Computed values

orthorhombic Al2Sc3B2 [Cmmm, orthorhombic] was studied in r²SCAN, where its stiffness coefficient c11 equals 249 GPa, its stiffness coefficient c12 equals 57.1 GPa, its stiffness coefficient c13 equals 71.3 GPa, its stiffness coefficient c22 equals 164 GPa, its stiffness coefficient c23 equals 77.5 GPa and its stiffness coefficient c33 equals 172 GPa. Within r²SCAN, triclinic Ba3P2Se4O4 [P-1, triclinic] is found to have a stiffness coefficient c11 of 70.1 GPa, a stiffness coefficient c12 of 18.9 GPa, a stiffness coefficient c13 of 23.3 GPa, a stiffness coefficient c22 of 72.0 GPa, a stiffness coefficient c23 of 21.0 GPa and a stiffness coefficient c33 of 58.0 GPa. tetragonal Sc4CO2N [I4/mmm, tetragonal] was studied in r²SCAN, where its stiffness coefficient c11 equals 392 GPa, its stiffness coefficient c12 equals 93.4 GPa, its stiffness coefficient c13 equals 88.1 GPa, its stiffness coefficient c33 equals 426 GPa, its stiffness coefficient c44 equals 150 GPa and its stiffness coefficient c66 equals 146 GPa. triclinic C15H13BrN2 [P-1, triclinic] was studied in r²SCAN+rVV10, where its stiffness coefficient c45 equals 1.9 GPa, its stiffness coefficient c46 equals 0.6 GPa and its stiffness coefficient c56 equals 1.1 GPa.